Calculated properties

NaBF4 (I41/a) | r2SCAN0 | theoretical minimum direct band gap: 12.08 eV | calculated density: 2.89 g/cm^3 | energy relative to the most stable decomposition products: 18 meV per atom [expt.: NaBF4 (orthorhombic, Cmcm): density 2.47 g/cm³]
BiAc2O3Br3 (C2/m, #12) | HSE06 | theoretical minimum direct band gap: 5.16 eV